Simulation summary

1. Tl₃US₄ (thallium uranium sulfide) (#65): r²SCAN+rVV10 elastic stiffness constant C44 16.2 GPa, elastic stiffness constant C55 30.8 GPa, elastic stiffness constant C66 19.8 GPa
2. intermetallic Ca₂Au (#62): DFT (r2SCAN) elastic stiffness constant C44 15.2 GPa, elastic stiffness constant C55 11.8 GPa, elastic stiffness constant C66 19.5 GPa
3. intermetallic YZr₂Ga₆ (#191): DFT (r2SCAN) elastic stiffness constant C11 226 GPa, elastic stiffness constant C12 74.9 GPa, elastic stiffness constant C13 57.7 GPa, elastic stiffness constant C33 139 GPa, elastic stiffness constant C44 76.6 GPa
4. Nb₃GaSi (niobium gallium silicide) (#65): DFT (r2SCAN) elastic stiffness constant C44 135 GPa, elastic stiffness constant C55 137 GPa, elastic stiffness constant C66 105 GPa